Computed values

## CrSnSe3 (P21/m), 119Sn Mössbauer spectrum
r2SCAN+rVV10 results
Sn Mössbauer shift δ (w.r.t. CaSnO3 or SnO2): 2.53 mm/s
Sn quadrupole splitting: 0.39 mm/s
principal EFG component V_zz at the Sn site: -4.48 ×10²¹ V/m²
tin electric field gradient (EFG) asymmetry parameter: 0.57

## tetragonal SrAuZn2In (I4mm)
DFT-r2SCAN results
principal EFG component V_zz at the Sr site: 2.55 ×10²¹ V/m²
strontium electric field gradient (EFG) asymmetry parameter: 0.00
abs(C_Q) for Sr: 18.8 MHz
highest nuclear quadrupole resonance frequency of strontium: 3.14 MHz
principal EFG component V_zz at the Zn site: 0.98 ×10²¹ V/m²
zinc electric field gradient (EFG) asymmetry parameter: 0.86

## monoclinic C12H19Cl3O2 (P2_1)
r2SCAN+rVV10 results
volume: 9.5 Å³/atom

## rhombohedral Tl3CuF6 (R-3m)
r2SCAN shifted to the HSE06 gap results
computed offset of the absorption onset above the band gap: 0.00 eV
energy at which direct absorption first reaches 10 per micrometre: 1.83 eV
coefficient of direct absorption for 589 nm light: 42 per μm
ideal solar cell efficiency for a 0.5 μm thick absorber with direct absorption only: 28.1 %

## tetragonal Sr2CrHfO6 (I4/m)
r2SCAN+U results
B_0: 177 GPa

## BaCaCuS3 (C2/m)
DFT-r2SCAN results
principal EFG component V_zz at the Ba site: 3.48 ×10²¹ V/m²
barium electric field gradient (EFG) asymmetry parameter: 0.28
abs(C_Q) for Ba: 19.9 MHz
highest nuclear quadrupole resonance frequency of barium: 10.1 MHz
principal EFG component V_zz at the Cu site: 6.50 ×10²¹ V/m²
copper electric field gradient (EFG) asymmetry parameter: 0.85

## cubic Ni2SiO4 (Fd-3m)
r2SCAN+U results
principal EFG component V_zz at the Ni site: 0.093 ×10²¹ V/m²
nickel electric field gradient (EFG) asymmetry parameter: 0.16
abs(C_Q) for Ni: 0.365 MHz
highest nuclear quadrupole resonance frequency of nickel: 0.183 MHz
principal EFG component V_zz at the Si site: 0.02 ×10²¹ V/m²
silicon electric field gradient (EFG) asymmetry parameter: 0.00

## tetragonal Sc2Ru5GaB2 (P4/mbm)
DFT-r2SCAN results
Sc 3d PDOS per atom integrated over occupied states: 1.7
occupied Sc 3d band center relative to the Fermi level: -2.20 eV
Ru 4d PDOS per atom integrated over occupied states: 7.3
occupied Ru 4d band center relative to the Fermi level: -2.36 eV
Ga 4s PDOS per atom integrated over occupied states: 1.1
occupied Ga 4s band center relative to the Fermi level: -7.08 eV

## CsLi6NbO6 (R-3m)
DFT-r2SCAN results
energy separation ΔE to the next valence band: 0.13 eV

## tetragonal RbCuPS4 (I4/mcm)
r2SCAN+rVV10 results
E_f: -0.65 eV per atom

## tetragonal KIn4 (I4/mmm)
DFT-r2SCAN results
hyperbolic bandwidth: 0.00 eV
mean interband ε″ (800–2500 nm): 21

## tetragonal Ti2MoFe5B2 (P4/mbm)
DFT-r2SCAN results
magnetic moment: 0.00 Bohr magnetons per atom

## CeTiGe (I4/mmm)
DFT-r2SCAN results
unscreened Drude plasma frequency ħω_p: 1.68 eV
smallest principal Drude plasma energy ħω_p: 1.07 eV
lowest plasmon energy ħω_pl: 14.56 eV
α_s (opaque sample): 52 %
light transmittance τ_v of a 10 nm layer: 29 %
hyperbolic bandwidth: 0.00 eV

## monoclinic BaCu2(AsO4)2 (P2_1/c)
DFT-r2SCAN results
CBM effective mass: 11.00 m₀

## tetragonal Ni2N (P4/mmm)
DFT-r2SCAN results
interband contribution to ε_2 at 0.5 eV: 29
interband contribution to ε_2 at 0.75 eV: 27
interband contribution to ε_2 at 1 eV: 18
interband contribution to ε_2 at 1.25 eV: 21
interband contribution to ε_2 at 1.5 eV: 19
interband contribution to ε_2 at 2 eV: 15

## hexagonal Ta2InC (P6_3/mmc)
DFT-r2SCAN results
principal EFG component V_zz at the Ta site: 11.3 ×10²¹ V/m²
tantalum electric field gradient (EFG) asymmetry parameter: 0.00
abs(C_Q) for Ta: 868 MHz
highest nuclear quadrupole resonance frequency of tantalum: 186 MHz
principal EFG component V_zz at the In site: -19.5 ×10²¹ V/m²
indium electric field gradient (EFG) asymmetry parameter: 0.00